At the r²SCAN-D4/SMD//B3LYP-D4 level, the aqueous oxidation of the Si-Ge bond of SiH2(GeH3)-GeH3 (a cluster model of SiGe) by H2O2 (6 further explicit waters, etchant at 1 mol/L, multistep oxidation) (remark: this method missed its lab check; ωB97M-V's barriers for Ge and SiGe are far above those from measured etch rates) shows a ΔG‡(25 °C, largest rise from reactants or any earlier minimum) of 77.9 kJ mol⁻¹ and a log10 of the reaction rate per bond in 1/s from the Eyring equation at 25 °C with 1 M etchant of -0.9.
At the r²SCAN-D4/SMD//B3LYP-D4 level, the aqueous oxidation of the Si-H bond of SiH2(SiH3)-H (a cluster model of silicon) by H2SO5 (3 further explicit waters, etchant at 1 mol/L, its parts already together, one-step oxidation) (remark: this method missed its lab check; B3LYP-D4 and ωB97M-V disagree, so the saddle may be misplaced) shows a ΔG‡(25 °C, largest rise from reactants or any earlier minimum) of 77.5 kJ mol⁻¹ and a log10 of the Eyring rate constant per bond (s⁻¹) at 25 °C and 1 M preassociated etchant of -0.8.
At the PBE0-D3(BJ)/SMD//B3LYP-D4 level, the breaking of the Si-Ge bond in a cluster model of SiGe, SiH2(GeH3)-GeH3, on reaction with OH⁻ in the aqueous phase (4 further explicit waters, etchant at 1 mol/L, associative path) (remark: this method missed its lab check; ωB97M-V's barriers for Ge and SiGe are far above those from measured etch rates) shows a ΔG‡(25 °C, largest rise from reactants or any earlier minimum) of 54.3 kJ mol⁻¹ and a log10 of the reaction rate per bond in 1/s from the Eyring equation at 25 °C with 1 M etchant of 3.3.
At the DLPNO-CCSD(T)/CBS//B3LYP-D4 plus ωB97M-V/SMD solvation level, the reaction of the F⁻ ion with Si(SiH3)3-H (a cluster model of Si) in water that breaks the Si-H bond (1 further explicit water, etchant at 1 mol/L, associative path) (remark: this method missed its lab check; with so few waters the barrier may be far off) shows a ΔG‡(25 °C, largest rise from reactants or any earlier minimum) of 78.8 kJ mol⁻¹ and a log10 of the reaction rate per bond in 1/s from the Eyring equation at 25 °C with 1 M etchant of -1.0.
According to r²SCAN-D4/SMD//B3LYP-D4, the aqueous oxidation of the Si-Si bond of Si(OH)3-SiF3 (a cluster model of silicon) by peracetic acid (3 further explicit waters, etchant at 1 mol/L, multistep oxidation) (remark: this method missed its lab check) has a ΔG‡(25 °C, largest rise from reactants or any earlier minimum) of 12.1 kJ mol⁻¹ and a log10 of the reaction rate per bond in 1/s from the Eyring equation at 25 °C with 1 M etchant of 10.7.
According to LC-ωPBE-D3(BJ)/SMD//B3LYP-D4, the aqueous cleavage of the Hf-O bond of Hf(OH)3-OZr(OH)3 (a cluster model of doped or mixed HfO2) by H3PO4 (3 further explicit waters, etchant at 1 mol/L, a path on which the metal first binds the new group) (remark: this method missed its lab check; the metal has fewer neighbors than in many solids, so may react far more easily than its film; the metal may hold too few waters; ωB97M-V's barriers on metals are below measured ones; forms with a further bridge, which can be much lower, were left out) has an activation free energy at 25 °C (largest rise from the reactants or any earlier minimum, on or off the pathway) of 61.0 kJ mol⁻¹ and a log10 of the reaction rate per bond in 1/s from the Eyring equation at 25 °C with 1 M etchant of 2.1.
According to ωB97M-V/C-PCM//B3LYP-D4, the aqueous Si(OH)F2-CH2SiH3 + H3PO4 reaction (Si-C cleavage, SiC or SiCO cluster model) (3 further explicit waters, etchant at 1 mol/L, associative path) (remark: this method missed its lab check) has a ΔG‡(25 °C, largest rise from reactants or any earlier minimum) of 163.7 kJ mol⁻¹ and a log10 of the reaction rate per bond in 1/s from the Eyring equation at 25 °C with 1 M etchant of -15.9.
According to r²SCAN-D4/SMD//B3LYP-D4, the aqueous cleavage of the Si-Ge bond of Si(OH)3-GeH3 (a cluster model of SiGe) by OH⁻ with N(CH3)4⁺ (3 further explicit waters, etchant at 1 mol/L, its parts already together, associative path) (remark: this method missed its lab check; ωB97M-V's barriers for Ge and SiGe are far above those from measured etch rates) has a ΔG‡(25 °C, largest rise from reactants or any earlier minimum) of 60.0 kJ mol⁻¹ and a log10 of the Eyring rate constant per bond (s⁻¹) at 25 °C and 1 M preassociated etchant of 2.3.